monoclinic HfO2 [P21/c], interstitial Hf, charge -1, spin 1/2, about C1 symmetry, nucleus: Hf with 7 O at 2.12 to 2.28 Å and 1 Hf at 2.65 Å, 2.65 Å from the atom with the most spin | HSE06 (remark: hardly checked against measurements for such a metal; the orbital term is left out, and may be large; the isotropic part lacks core polarization) | ¹⁷⁷Hf A-tensor eigenvalue of smallest magnitude: 56.2 MHz | intermediate-magnitude principal value of the ¹⁷⁷Hf hyperfine tensor: 61.2 MHz | ¹⁷⁷Hf principal hyperfine coupling constant (largest in magnitude): 92.2 MHz
Al(C2H5)Cp adsorbed on Al-terminated θ-CuAl2(001) | rev-vdW-DF2 (remark: a bond is so stretched that an adsorbate may be little more than its pieces) | shortest bond from adsorbate Al to surface Al: 2.60 Å | d(C_ads–Al_surf), shortest: 2.02 Å | intra-adsorbate Al–C bond length: 2.00 Å | d_max(C-C) within the adsorbate: 1.56 Å
an O vacancy with 2 N in place of 2 O beside it near the interface of amorphous Al2O3 on amorphous InGaZnO4, 1.5 Å into the amorphous InGaZnO4 from interface 1 | r2SCAN (remark: one site in one model; one charge is only metastable; the glass itself may hold the carrier; the same calculation in HSE06 missed its lab check) | (+2/+1) charge transition level above the a-InGaZnO4 VBM: 1.94 eV
single Pt-for-Ni substitution in the outermost atomic layer of the Ni-terminated (100) facet of δ-Ni2Si, shortest axis b, longest axis c | r²SCAN+rVV10 on rescaled rev-vdW-DF2 geometries (remark: the same calculation in rev-vdW-DF2 missed its lab check on pure metals; run without spin, though it may be magnetic) | segregation energy E_seg with respect to the same type of site at a depth of 4.4 Å (negative if this site is favoured): -0.43 eV
P63mc GaN containing 2.7×10²¹ cm⁻³ of Si_N substitutional defects (6.25% of N sites), periodically repeated neutral dopants, lattice constants fixed at the undoped r2SCAN values, no SOC | LAK on r²SCAN geometries (remark: not checked against measurements) | CBM energy of the doped crystal relative to the pristine CBM, after alignment at the host cores: 0.103 eV | spectral weight PKm(k) of the conduction band edge state: 82 % | Si-projected weight of the conduction-band edge: 0.9 % | energy of the minority-spin conduction band edge relative to the majority-spin edge: 0.021 eV
a-SiO2 surface, OH coverage 4.1 nm⁻², etch step (*O)2SiF2 + H2O(g) → (*O)SiF2(OH) + *OH (H2O breaking the Si-O back bond; once the site has reacted with 1 HF), one Si at the site coordinated before the step to F at 1.57 and 1.58 Å and O at 1.59 and 1.61 Å, 1.45 nm² simulation cell | HSE06-D3(BJ)//r²SCAN+rVV10 (remark: r2SCAN+rVV10 missed its lab check on barriers; one patch of a glass that a learned potential made; one site of one small amorphous model; the surface is metastable, as it has a lower form) | reaction barrier with respect to the adsorbed reactant: 1.32 eV | transition-state energy relative to the separated reactants: 0.62 eV | backward reaction barrier: 0.73 eV
gas-phase dissociation RhCp(CO)2⁺ → Rh(CO)2 + Cp⁺ | ωB97M-V//ωB97X-D3(BJ) (remark: not checked against measurements) | ΔE of dissociation at 0 K: 4.77 eV
[SbF3(OH)]⁻(aq), sawhorse structure, 2S + 1 = 1 | B3LYP-D4/C-PCM with no outer waters | shortest Sb–F bond length: 2.011 Å | longest Sb–F bond length: 2.126 Å | Sb–O(hydroxo) bond length: 2.015 Å